Simulation summary

Tb₅DyN₆ (#12) by DFT-HSE06 (remark: 4f levels left out) -> calculated direct gap Eg^dir 1.18 eV
LiYbFeF₆ (#2) by r2SCAN+U (remark: One structure of this formula that might lie lower, LiYbFeF6 (structure by analogy, a second form in space group P-31c, with 18 atoms in its primitive cell), went uncalculated, so the energy above the hull may be too low) -> energy above the convex hull 37 meV per atom
Y₂MnSi₂ (#12) by DFT-r2SCAN -> C11 150 GPa, C12 55.3 GPa, C13 37.5 GPa, C22 182 GPa, C23 42.7 GPa, C33 190 GPa
FeSc₂VO₆ (#1) by r2SCAN+U -> NN V–O separation 1.80 Å, NN Fe–O separation 2.00 Å, NN Sc–O separation 2.03 Å
C₃HO₆Tb (#62) by r2SCAN+rVV10 -> effective mass of electrons 7.10 m₀
BaCuP₂O₇ (#2) by DFT-r2SCAN -> Cu quadrupolar coupling constant CQ (absolute value) 84.0 MHz, highest-frequency Cu NQR line 42.1 MHz
SrBiO₂F (#11) by DFT-r2SCAN -> NN Bi–O separation 2.05 Å, NN Sr–F separation 2.44 Å
Ce3Pd3Bi4 (I-43d) by r2SCAN+rVV10 -> DOS(EF) (with SOC) 0.95 per eV per atom
Rb₃AlSe₃ (#12) by r2SCAN+rVV10 -> density of states effective mass for electrons 0.30 m₀, electron effective density of states (Nc) at room temperature 4.2e+18 per cm³, energy of the next conduction band above the lowest one 1.26 eV, hole mass 4.0 m₀, hole density-of-states effective mass 3.2 m₀, NV (300 K) 1.4e+20 per cm³
C20H12N6O2 (P21/c) by r2SCAN+rVV10 -> energy separation ΔE to the next valence band 0.00 eV
Ir₈PdZnB₆ (#47) by DFT-r2SCAN -> Ir 5d projected DOS at the Fermi level (states/eV per Ir atom) 0.48, Pd 4d projected DOS at the Fermi level (states/eV per Pd atom) 1.00, Zn 3d projected DOS at the Fermi level (states/eV per Zn atom) 0.012, B 2p projected DOS at the Fermi level (states/eV per B atom) 0.11
K₂PaNpO₆ (#225) by DFT-r2SCAN -> NV (300 K) 5.4e+19 per cm³, VB1–VB2 splitting in the spin channel of the VBM 0.66 eV, energy separation between the spin-up and spin-down valence-band maxima 1.70 eV
C10H18O7 (P21) by r2SCAN+rVV10 -> density of states effective mass for electrons 5.7 m₀, electron effective density of states (Nc) at room temperature 3.4e+20 per cm³, energy of the next conduction band above the lowest one 0.03 eV, hole mass 30 m₀, hole density-of-states effective mass 17 m₀, NV (300 K) 1.8e+21 per cm³
RhAg₇ (#225) by DFT-r2SCAN -> principal EFG component Vzz at the Rh site 0.00 ×10²¹ V/m²
Ca₂Sc₃Sn₄ (#14) by DFT-r2SCAN -> principal EFG component Vzz at the Ca site 0.90 ×10²¹ V/m², EFG asymmetry (Ca) 0.98, Ca quadrupolar coupling constant CQ (absolute value) 0.886 MHz, highest-frequency Ca NQR line 0.170 MHz
GaAl₃O₆ (#148) by DFT-r2SCAN -> electron eff. mass (ab plane) 0.39 m₀, electron m* (∥ c) 0.41 m₀